AlFeMn7Ta3 (P3m1, No. 156), neutral vacancy on the Ta sublattice (next to 3 Al, 3 Fe, 9 Mn and 1 Ta), 36-atom supercell, elemental reference states | r2SCAN+rVV10 (remark: doubtful: it includes the strain energy of another functional's geometry) | E_form 4.6 eV
SrLi2Se2(11-20) slab (P-3m1, No. 164), 12.9-Å-thick slab | DFT (PBEsol) | calculated minimum vertical band gap 2.761 eV
TiRuSi (Pnma), neutral Ti vacancy, 24-atom cell | r2SCAN meta-GGA (remark: doubtful: the average over energy may be far from the value at the Fermi level itself, and can even change the other way) | density of electronic states g(E) within roughly 0.4 eV on either side of the Fermi level 0.564 states/eV per atom
CaIrGa4 (Pmma) | HSE06 hybrid DFT | density of electronic states g(E) within roughly 0.4 eV on either side of the Fermi level 0.214 states/eV per atom
GaInPAs(010) slab (Pmm2, No. 25), 10.2-Å-thick slab | HSE06 hybrid DFT | calculated minimum vertical band gap 1.499 eV
γ′-Ni3Al (Pm-3m), (311) surface, 4.2 Å film | MACE-MPA-0 (machine-learned potential) | surface energy γ 2.4 J/m²
Rh3Ti2(001) slab (I4/mmm, No. 139), 7.5-Å-thick slab | DFT (PBEsol) | density of electronic states g(E) within roughly 0.2 eV on either side of the Fermi level 0.977 states/eV per atom
spinel nickel germanate, Cl replacing O, on 1 of 32 sublattice sites | DFT-LDA | total spin magnetic moment of the cell 31 Bohr magnetons | largest local magnetic moment (spin contribution) 1.524 Bohr magnetons
Ba3Ge2Si2 (Immm), Ga substituting for Si, 1 in 10 | r2SCAN meta-GGA | density of electronic states g(E) within roughly 0.4 eV on either side of the Fermi level 0.492 states/eV per atom
HgCd2SSe2(100) slab (I-4m2, No. 119), 4.3-Å-thick slab | DFT (PBEsol) | calculated minimum vertical band gap 1.520 eV
CoIrSc2(110) slab (Fm-3m, No. 225), 6.7-Å-thick slab | DFT (PBEsol) | surface energy γ 2.0 J/m²
Zn4CsP3 (P4/mmm, No. 123), K replacing Cs, on 1 of 4 sublattice sites | HSE06 hybrid DFT | substitution energy E_sub 0.2 eV